SrPbS2 (space group P4/mmm) was studied in r2SCAN shifted to the HSE06 gap + SOC, where its theoretical onset energy in excess of the band gap Eg equals 0.10 eV, its direct absorption onset at α = 10 μm⁻¹ equals 1.79 eV, its direct contribution to the absorption coefficient at 589 nm equals 19 per μm and its theoretical maximum power conversion efficiency of a 0.5 μm thick solar cell from direct absorption equals 17.9 %.
Tl2CaCeSe4 (space group P2/m) was studied in r2SCAN+rVV10 shifted to the HSE06 gap, where its theoretical onset energy in excess of the band gap Eg equals 0.86 eV, its direct absorption onset at α = 10 μm⁻¹ equals 2.16 eV, its direct contribution to the absorption coefficient at 589 nm equals 7.9 per μm and its theoretical maximum power conversion efficiency of a 0.5 μm thick solar cell from direct absorption equals 11.9 %.
Within r2SCAN shifted to the HSE06 gap, URuH6 (space group R-3m) is found to have a theoretical onset energy in excess of the band gap Eg of 0.18 eV, a direct absorption onset at α = 10 μm⁻¹ of 2.91 eV, a direct contribution to the absorption coefficient at 589 nm of 0.00 per μm and a theoretical maximum power conversion efficiency of a 0.5 μm thick solar cell from direct absorption of 12.2 %.
Within r2SCAN+rVV10 shifted to the HSE06 gap, K2AgU2Se6 (space group C2/m) is found to have a theoretical onset energy in excess of the band gap Eg of 0.01 eV, a direct absorption onset at α = 10 μm⁻¹ of 0.76 eV, a direct contribution to the absorption coefficient at 589 nm of 7.4 per μm and a theoretical maximum power conversion efficiency of a 0.5 μm thick solar cell from direct absorption of 12.3 %.
Ag2PbFeF8 (space group P2/m) was studied in r2SCAN+U shifted to the HSE06 gap, where its theoretical onset energy in excess of the band gap Eg equals 0.10 eV, its direct absorption onset at α = 10 μm⁻¹ equals 0.88 eV, its direct contribution to the absorption coefficient at 589 nm equals 1.8 per μm and its theoretical maximum power conversion efficiency of a 0.5 μm thick solar cell from direct absorption equals 19.5 %.
C16H10BrNO4 (space group P-1) was studied in r2SCAN+rVV10 shifted to the HSE06 gap, where its theoretical onset energy in excess of the band gap Eg equals 0.01 eV, its direct absorption onset at α = 10 μm⁻¹ equals 2.74 eV, its direct contribution to the absorption coefficient at 589 nm equals 0.00 per μm and its theoretical maximum power conversion efficiency of a 0.5 μm thick solar cell from direct absorption equals 6.9 %.
Within r2SCAN shifted to the HSE06 gap, SrAgTeF (space group P4/nmm) is found to have a theoretical onset energy in excess of the band gap Eg of 0.04 eV, a direct absorption onset at α = 10 μm⁻¹ of 3.29 eV, a direct contribution to the absorption coefficient at 589 nm of 0.00 per μm and a theoretical maximum power conversion efficiency of a 0.5 μm thick solar cell from direct absorption of 16.3 %.
Rb2PuI2Br4 (space group C2/m) was studied in r2SCAN+rVV10 shifted to the HSE06 gap, where its theoretical onset energy in excess of the band gap Eg equals 0.08 eV, its direct absorption onset at α = 10 μm⁻¹ equals 2.79 eV, its direct contribution to the absorption coefficient at 589 nm equals 2.7 per μm and its theoretical maximum power conversion efficiency of a 0.5 μm thick solar cell from direct absorption equals 21.4 %.
Within r2SCAN+U shifted to the HSE06 gap, BaMoF6 (space group P-1) is found to have a theoretical onset energy in excess of the band gap Eg of 2.90 eV, a direct absorption onset at α = 10 μm⁻¹ of 5.97 eV, a direct contribution to the absorption coefficient at 589 nm of 0.00 per μm and a theoretical maximum power conversion efficiency of a 0.5 μm thick solar cell from direct absorption of 1.2 %.
Within r2SCAN shifted to the HSE06 gap, LiCuThSe3 (space group Cmcm) is found to have a theoretical onset energy in excess of the band gap Eg of 0.37 eV, a direct absorption onset at α = 10 μm⁻¹ of 3.18 eV, a direct contribution to the absorption coefficient at 589 nm of 0.00 per μm and a theoretical maximum power conversion efficiency of a 0.5 μm thick solar cell from direct absorption of 11.2 %.
Within r2SCAN+U shifted to the HSE06 gap, SnV(PO4)2 (space group P21/m) is found to have a theoretical onset energy in excess of the band gap Eg of 0.25 eV, a direct absorption onset at α = 10 μm⁻¹ of 6.32 eV, a direct contribution to the absorption coefficient at 589 nm of 4.7 per μm and a theoretical maximum power conversion efficiency of a 0.5 μm thick solar cell from direct absorption of 23.3 %.
Within r2SCAN shifted to the HSE06 gap, Sm3Re2O9 (space group P-1) (remark: 4f levels left out) is found to have a theoretical onset energy in excess of the band gap Eg of 0.20 eV, a direct absorption onset at α = 10 μm⁻¹ of 1.68 eV, a direct contribution to the absorption coefficient at 589 nm of 5.7 per μm and a theoretical maximum power conversion efficiency of a 0.5 μm thick solar cell from direct absorption of 25.0 %.